- orthorhombic InScTe3 in #36, uniaxial [100] strain of -4.5%, laterally clamped: M08-HX calculated VBM–CBM gap 3.33 eV
- hexagonal Ga3CoSc3Ge2 in #189, uniaxial strain ε = -0.75% along [1-100]: PBEsol calculated VBM–CBM gap 0.00 eV
- C4H12Cl2PtS2 in P21/c, at 0.5 GPa: rVV10 calculated VBM–CBM gap 2.30 eV
- orthorhombic Al4SiO4 in #36: HSE06 calculated VBM–CBM gap 3.84 eV
- monoclinic AuCuV10 in #12, under +3% shear between [010] and [100]: HSE06 calculated VBM–CBM gap 0.00 eV
- orthorhombic PtNa2S2 in #71, uniaxial strain ε = -1.6% along [010]: r2SCAN calculated VBM–CBM gap 0.94 eV
- monoclinic Al2Ga3N2Sb3 in #8, lattice parameters set to Ga3Al2N2As3 values: HSE06 calculated VBM–CBM gap 0.00 eV
- monoclinic ordered Sr1.5Ca1.5Pb5 in #5: HSE12s calculated VBM–CBM gap 0.00 eV
- tetragonal ordered Sr0.2Ca0.8Ag in #123, biaxial ε_∥ = +0.5%, (001) plane: HISS calculated VBM–CBM gap 0.00 eV
- ilmenite cadmium metastannate, uniaxial strain ε = -2% along [11-20]: HSE06 calculated VBM–CBM gap 2.86 eV; vs measured: unstrained CdSnO3 (ilmenite, R-3): band gap 3.07 eV
- D019 WCo3 in P63/mmc, -1.2% biaxial strain in the (0001) plane: r2SCAN calculated VBM–CBM gap 0.00 eV
- triclinic ordered Al0.25In0.75Se in #1, P1 atomic arrangement with 50% mixed pairs: PBEsol+D3(BJ) calculated VBM–CBM gap 0.71 eV
- monoclinic Ni3Fe4Pt in #5, uniaxial [100] strain of +4.5%, laterally clamped: PBEsol calculated VBM–CBM gap 0.00 eV
- tetragonal Al4Cr in #87, ferromagnetic (001) planes stacked antiferromagnetically: HSE06 calculated VBM–CBM gap 0.00 eV
- rhombohedral TcCsF6 in #166, (0001) in-plane biaxial strain of +3%, no out-of-plane cell relaxation: PBEsol calculated VBM–CBM gap 0.00 eV
- tetragonal NiMoNb2Ti2 in #99, biaxial ε_∥ = -3%, (110) plane: r2SCAN calculated VBM–CBM gap 0.00 eV